At the r2SCAN+rVV10 level, cubic ZrO2 (111) covered by monoclinic NbSb2 (10-1) (remark: this method failed a lab check: work of separation) shows a work of separation of 0.34 J m⁻².
According to a dielectric-dependent hybrid with spin–orbit coupling, the interface of KNbO3 with Ba0.5Pb0.5Zr0.75Ti0.25O3 on a (001) KNbO3 substrate has a ΔE_v (KNbO3 relative to Ba0.5Pb0.5Zr0.75Ti0.25O3) of -0.661 eV, a theoretical energy gap of KNbO3 of 2.889 eV and a theoretical energy gap of Ba0.5Pb0.5Zr0.75Ti0.25O3 of 3.531 eV.
At the r2SCAN+rVV10 level, P4/mmm NbRu(101) on Pm-3m BaZrO3(100) shows a shortest film–substrate distance of 2.09 Å and an interfacial dipole of 1.87 eV.
According to r2SCAN+rVV10, P42/mnm MoO2(101) on P41212 TeO2(100) (remark: this method failed a lab check: work of separation) has a work of separation of 1.25 J m⁻².